Computed values

reaction Ta((CH3)3CN)(N(CH3)2)* → Ta(N(CH3)2)* + (CH3)3CN* on N-terminated ε-TaN(10-11) by r2SCAN+rVV10//rev-vdW-DF2 (remark: this method puts whole depositions too far uphill) → reaction energy (each species adsorbed separately) 0.26 eV
amorphous InGaZnO$_{4}$ bearing 6.9 OH groups per square nanometer, In atom (in C10H14InO4; bonded to 4 O, and to 2 O of the surface) of the adsorbed product of the step O-H* + In(acac)3 → O-In(acac)2* + Hacac, 0.86 nm⁻² coverage by HSE06 ΔSCF on r2SCAN+rVV10 geometries (remark: its lab check passed, but had no case like this; one small patch, and a learned potential made the glass; the surface is metastable, as it has a lower form; the product may have lower forms) → core-level In 3d5/2 binding-energy shift (relative to the substrate's own line) 0.56 eV
hydrolytic cleavage in water, aided by HF, of the silicon–fluorine bond of fluorinated SiO$_{2}$ modeled as a Si(OSiH$_{3}$)$_{2}$(OH)–F cluster, 3 added explicit waters, c(etchant) = 1 mol/L, associative path instead of the lowest path located by r2SCAN-D4/SMD//B3LYP-D4 (remark: this method missed its lab check) → Gibbs energy barrier at 25 °C (largest rise from the reactants or any minimum reached first) 75.6 kJ/mol
InN (space group P63mc), Bi on N's site at the I2 stacking fault on (0001), charge 0 by r2SCAN (remark: not checked against measurements) → segregation energy (on the site nearest the fault plane, negative if bound) -0.212 eV, change in the fault energy per 1% of sites (estimated for a dilute random solution) -1.8 mJ/m²